At the r2SCAN level, Hf4CdC3 (space group P63/mmc) shows a bulk elastic modulus of 163 GPa.

At the r2SCAN level, Ta1 W1 (space group Fd3̄m) shows a bulk elastic modulus of 259 GPa.

At the r2SCAN+rVV10 level, ordered Mg₀.₅Cd₀.₅Te₀.₂₅Se₀.₇₅ (space group Cm) shows a bulk elastic modulus of 48 GPa.

According to r2SCAN+U, Fe23 O25 (space group P1̄) has a bulk elastic modulus of 170 GPa. In the lab, Fe0.92O (alloy, rock-salt (B1), Fm-3m) shows a bulk modulus of 147 GPa (298 K, isothermal, pressure derivative fixed at 4, diamond-anvil x-ray diffraction).

According to r2SCAN+D4, S1 Sb4 Te2 (space group R3̄m) has a bulk elastic modulus of 28 GPa.

At the r2SCAN+rVV10 level, In2 S2 Te1 (space group I4₁md) shows a bulk elastic modulus of 20 GPa.

At the r2SCAN level, NaCu3S3 (space group P-31m) shows a bulk elastic modulus of 47 GPa.

At the r2SCAN level, Fe5 Pt4 (space group I4/mmm) shows a bulk elastic modulus of 207 GPa.

According to r2SCAN+rVV10, Bi1 C1 Y3 (space group Cmmm) has a bulk elastic modulus of 73 GPa.

According to r2SCAN, As3 Ga5 Te3 (space group Pmm2) has a bulk elastic modulus of 49 GPa.

According to r2SCAN, Mn1 Pd6 Ta1 (space group P4/mmm) has a bulk elastic modulus of 187 GPa.

According to r2SCAN, Hf5 N6 Sc1 (space group C2/m) has a bulk elastic modulus of 271 GPa.

At the r2SCAN level, Fe10 Tb1 V2 (space group Immm) shows a bulk elastic modulus of 134 GPa.

According to r2SCAN+U, Cs2 Ni1 O2 (space group I4/mmm) has a bulk elastic modulus of 26 GPa.

At the r2SCAN level, Co4 Fe1 Ga1 (space group C2/m) shows a bulk elastic modulus of 180 GPa.

According to r2SCAN, ordered ZnTe₀.₅Se₀.₅ (space group P4̄m2) has a bulk elastic modulus of 57 GPa.